Simulation summary

gaseous methanesulfonic acid (MeSO3H), O atom (bonded to S; one of 2 alike), isolated molecule; r²SCAN ΔSCF on r²SCAN+rVV10 geometries; core-level O 1s binding energy (from the vacuum level, calibrated to one measured line) 538.39 eV; core-level O 1s binding-energy shift (relative to O bonded to 2 H in gaseous H2O) -1.50 eV; initial-state part of the O 1s shift (relative to O bonded to 2 H in gaseous H2O) 0.05 eV; final-state (screening) part of the O 1s shift (relative to O bonded to 2 H in gaseous H2O) -1.55 eV
surface-bound CH₃CC on silicon-terminated CoSi₂(111); optB88-vdW//rev-vdW-DF2 (remark: the same calculation in rev-vdW-DF2 missed its lab check); formation energy (against CH4(g) and H2(g)) 3.64 eV
zinc-blende Si₀.₅Ge₀.₅, complex of a P atom occupying a Ge lattice site and an O interstitial defect (P_Ge–Oᵢ), an ordered alloy, charge +1; r2SCAN (remark: such values missed their lab check; one k-point can split like atoms by about 0.3 eV); initial-state Ge 2p binding-energy shift from the perfect crystal (one atom 5.2 Å from the defect's centre) 0.22 eV
alpha-quartz SiO2 (space group P3221), interstitial Cu, charge +1, atom: Si with 4 O at 1.59 to 1.67 Å, 2.8 Å from the defect; PBEsol ΔSCF on r²SCAN geometries (remark: such values missed their lab check; the frozen core may make Si's shifts 10 to 20% too large); core-level Si 2p binding-energy shift (relative to the perfect crystal) 1.22 eV
unmodified copper (100), ordered monolayer of the sulfonic acid C18H38O3S (R-SO3H → RSO3* + ½ H2, R = octadecyl), 5.26 molecules per nm², 2 per cell; rev-vdW-DF2 (remark: this kind of calculation missed its lab check); monolayer thickness (from the uncoated surface's top atom to the molecules', not counting H) 23.3 Å
Si(100)-(2×1) with H-Si-Si-H surface dimers, reaction Si-H* + GaMe3 → Si-GaMe2* + CH4 (ligand exchange on a hydrogen-ended surface), 1.18 nm² cell; transition-state theory on ωB97M-V//r²SCAN+rVV10 with a CCSD(T) cluster correction (remark: not checked against measurements); log10 of the rate of crossing the barrier in s⁻¹ (from the gas at 1 Torr, per free site, 100 °C) -11.5; log10 of the rate of crossing the barrier in s⁻¹ (from the gas at 1 Torr, per free site, 200 °C) -9.0; log10 of the rate of crossing the barrier in s⁻¹ (from the gas at 1 Torr, per free site, 300 °C) -7.3; log10 of the rate of crossing the barrier in s⁻¹ (from the gas at 1 Torr, per free site, 400 °C) -6.1; log10 of the rate constant of crossing the barrier in s⁻¹ (from the adsorbed state, 100 °C) -5.2; log10 of the rate constant of crossing the barrier in s⁻¹ (from the adsorbed state, 200 °C) -1.4
perovskite-type SrTiO₃ in which yttrium replaces 4 of the strontium atoms and aluminum replaces 4 of the titanium atoms in 8 formula units, one quasi-random cell, stress-free, space group P1, pseudocubic axes a ≤ b ≤ c, single domain at 0 K and fixed strain; PBEsol (remark: the same calculation in r2SCAN+rVV10 missed its lab check; the cell is polar, so this may be a frozen ferroelectric's response; omits the quantum motion that keeps real SrTiO3 non-polar); permittivity between fields of ±1 MV/cm (along a) 51.2; polarization induced by 1 MV/cm (along a, in the stiffer sense) 4.44 μC/cm²; energy density stored at 1 MV/cm (along a, in the stiffer sense) 2.14 J/cm³; polarization induced by 1 MV/cm (along a, in the softer sense) 4.45 μC/cm²; energy density stored at 1 MV/cm (along a, in the softer sense) 2.13 J/cm³
dissociative ionization of gaseous NbF₄Cl into NbF₄ + Cl⁺ + 2 e⁻ by electron impact; r²SCAN-D4//ωB97X-D3(BJ) (remark: not checked against measurements); thermochemical threshold energy at 0 K 16.89 eV
gaseous AlH2(NEtMe2), name: (ethyldimethylamine)dihydridoaluminium; ωB97X-D3(BJ); zero-point energy 4.514 eV
Ag (space group Fm-3m), Cr on Ag's site at the top of the slip by 1/6[11-2] on (111); r2SCAN (remark: not checked against measurements); segregation energy (on the site nearest the fault plane, negative if bound) 0.015 eV; segregation energy (on the lowest site near the fault, negative if bound) 0.000 eV; change in the fault energy per 1% of sites (estimated for a dilute random solution) 0.6 mJ/m²
bare W(110) slab, bis(cyclopentadienyl)dimethylhafnium adsorbed on a full inhibitor layer of trimethoxy(propyl)silane (bound by Si(nPr)(OMe)3 → SiC5H13O2* + CH2O* + ½ H2; 2.0 per nm²), less one molecule per cell,, 1.48 nm² cell; rev-vdW-DF2//r²SCAN+rVV10 (remark: not checked against measurements; the reference layer relaxed to a lower form); molecular adsorption energy (negative if bound) -1.54 eV
SiH2N(C(CH3)(NCH(CH3)2))(CH(CH3)2) adsorbed on Ni-terminated δ-Ni2Si(100) (axes b < a < c); optB88-vdW//rev-vdW-DF2 (remark: the same calculation in rev-vdW-DF2 missed its lab check); formation energy (against CH4(g), NH3(g), SiH4(g) and H2(g)) 3.63 eV
gas-phase dissociation CuCp(C2H4) → Cu(C2H4) + Cp; PBE0-D3(BJ)//ωB97X-D3(BJ) (remark: not checked against measurements); bond dissociation energy at 0 K 3.73 eV
gas-phase dissociative electron attachment e⁻ + ZnMe(OEt) → ZnMe⁻ + OEt; B2GP-PLYP-D3(BJ)//ωB97X-D3(BJ) (remark: not checked against measurements; a structure keeps a stray imaginary mode); thermochemical threshold energy at 0 K 2.97 eV
InGaZnO₄ (amorphous), O atom (bonded to 1 In, 1 Ga and 2 Zn at 1.84 to 2.42 Å), defect-free, quenched sample 8; HSE06 on r²SCAN geometries (remark: such values missed their lab check; a learned potential made the glass); quadrupole coupling C_Q of ¹⁷O 3.98 MHz
surface reaction N₂H₄(ads) + Cl(ads) → NH₂NH(ads) + HCl(ads) on N/Ti-terminated TiN(100); rev-vdW-DF2 (remark: this method missed its lab check; freeing the products takes more than this barrier; only an estimate, as no saddle converged; a reactant or product has no intact minimum); activation barrier from the separately adsorbed reactants 1.56 eV
amorphous In2O3, O atom (bonded to 4 In; 2.34 Å from the defect) at interstitial H (charge -1; as a hydroxyl; nearest metals In at 2.5 Å, In at 2.5 Å, In at 2.6 Å, In at 2.8 Å and In at 2.8 Å); r2SCAN (remark: not checked against measurements; a learned potential made the glass; it may ionize in a larger cell; metals trap two of the electrons, and in HSE06 such forms are almost never as stable as charge +1; includes a lasting rearrangement of the glass; without the cell's charged background, about 0.2 eV higher per unit of positive charge; with the core hole its sign may differ); initial-state O 1s binding-energy shift (relative to its element's mean in the defect-free film) 0.35 eV; initial-state O 1s binding-energy shift (relative to the same atom without the defect) -0.06 eV
aqueous Ga(OH)₂(H₂O)-PH₂ + OH⁻ reaction (Ga–P cleavage, GaP cluster model), 3 further explicit waters, etchant at 1 mol/L, hydrolysis; ωB97M-V/SMD//B3LYP-D4 (remark: this method missed its lab check; the metal has fewer neighbors than in many solids, so may react far more easily than its film; the metal may hold too few waters; ωB97M-V's barriers on metals are below measured ones); gas-phase electronic part of the Gibbs energy barrier at 25 °C 94.8 kJ/mol; continuum solvation part of the Gibbs energy barrier at 25 °C 1.7 kJ/mol; zero-point part of the Gibbs energy barrier at 25 °C -6.4 kJ/mol; thermal enthalpy part of the Gibbs energy barrier at 25 °C -0.3 kJ/mol; entropic (-TΔS) part of the Gibbs energy barrier at 25 °C -0.7 kJ/mol
gaseous YBr⁺, doublet, cation of: yttrium monobromide; ωB97X-D3(BJ); zero-point energy 0.021 eV; harmonic wavenumber 335 cm-1
product-complex minimum on the gas-phase potential energy surface for the protolysis Co(CH₂CHCH₂)(CO)₃ + CH₃OH → Co(CH₃O)(CO)₃ + CH₃CHCH₂, singlet; ωB97X-D3(BJ); Co-C distance (bond that the reaction breaks) 2.12 Å; Co-C Mayer bond order (bond that the reaction breaks) 1.09; H-O distance (bond that the reaction breaks) 4.36 Å; H-O Mayer bond order (bond that the reaction breaks) 0.00; Co-O distance (bond that the reaction forms) 1.90 Å; Co-O Mayer bond order (bond that the reaction forms) 0.78
free-standing (011) slab of monoclinic (P21/c) ZrO₂ with 8 cation layers, with 3 H2O taken up on each face per 38 Å² cell; r²SCAN+rVV10 (remark: not checked against measurements; sensitive to the arrangement of H; the k-mesh can miss a band edge); electron affinity (from the bulk band edge, mean of both faces) 1.84 eV
cubic cadmium(II) telluride (CdTe) (space group F4̄3m), in shear on (111) along [1-10], other stresses relaxed; r2SCAN; distance between the Cd-Te neighbours that the load stretches most (at 0% shear strain) 2.838 Å; distance between the Cd-Te neighbours that the load stretches most (at 1.4% shear strain) 2.838 Å; distance between the Cd-Te neighbours that the load stretches most (at 3.5% shear strain) 2.840 Å; distance between the Cd-Te neighbours that the load stretches most (at 7% shear strain) 2.842 Å; distance between the Cd-Te neighbours that the load stretches most (at 10.5% shear strain) 2.845 Å; distance between the Cd-Te neighbours that the load stretches most (at 14% shear strain) 2.852 Å
gas-phase reaction Sc(OEt)3 + NH3 → Sc(NH2)(OEt)2 + EtOH; ωB97M-V//PBE0-D3(BJ) (remark: not checked against measurements; the saddle lies below the separated products; the reactants first form a complex; the barrier from the reactants' complex may be much higher); activation enthalpy at 298 K (one step, from separated reactants) -26.3 kJ/mol; Gibbs energy of activation at 298 K and 1 bar (one step, from separated reactants) 24 kJ/mol; Gibbs energy of activation at 500 K and 1 bar (one step, from separated reactants) 59 kJ/mol; Gibbs energy of activation at 700 K and 1 bar (one step, from separated reactants) 94 kJ/mol
gaseous IrO, name: iridium monoxide; CCSD(T)//ωB97X-D3(BJ) (remark: not checked against measurements; includes a large, rough spin-orbit shift); anion vertical detachment energy 2.19 eV